Crystal, Symmetry, System, Functional, Magnetization M [μ_B/atom], experimental value
Fe2PtAl3, P4/mmm, -1% uniaxial strain along [100], r²SCAN+rVV10, 0.09, -
hexagonal MnS2, P63mc, -, LDA, 0.74, -
tetragonal Gd2AgZn, P4/mmm, -, PBEsol+U, 3.73, -
tetragonal Pd2Pt3Ni2, I4mm, -, HSE06, 0.54, -
hexagonal NpB2, P6/mmm, -, HSE06, 0.00, "saturation moment per atom 0.1 μB (AlB2 type, approximate, magnetization)"
tetragonal CrPt2Ni, I-4m2, -, LDA, 0.00, -
DyAgCu4, F-43m, -, OFR2, 0.79, "saturation moment per atom 1.47 μB (AuBe5 type, polycrystal, 4.2 K, extrapolated to infinite field, Faraday magnetization)"
tetragonal CeYNi2Bi2, P-4m2, -, r2SCAN, 0.16, -